First-principles data

When the (113) surface of Cu4Au2Be2Te3 (P-4m2) is calculated with r2SCAN, the surface energy is 0.52 J/m². When the (211) face of beryllium diiodide (I41/acd, tetragonal) is calculated with r2SCAN+rVV10 (remark: perhaps lowered by a distortion), the surface energy is 0.26 J/m². When the (01-1) surface of Pb4La4Ti7O24 (P1) is calculated with r2SCAN, the surface energy is 0.99 J/m². We ran r2SCAN on the (041) face of WScB4 (Pbam, orthorhombic) and found that its surface energy is 2.38 J/m². When the (111) face of Si27As4 (I-43m, cubic) is calculated with r2SCAN (remark: may be polar), the surface energy is 1.52 J/m². We ran r2SCAN+rVV10 on the (11-26) face of Bi3Ag (R-3m, rhombohedral) and found that its surface energy is 0.57 J/m². We ran r2SCAN on the (10-12) face of KNa3Li4O8 (P-3m1, trigonal) (another cut) (remark: may be polar) and found that its surface energy is 0.81 J/m². We ran r2SCAN on the (01-1) surface of HgTi2O5 (P-1) and found that its surface energy is 0.42 J/m².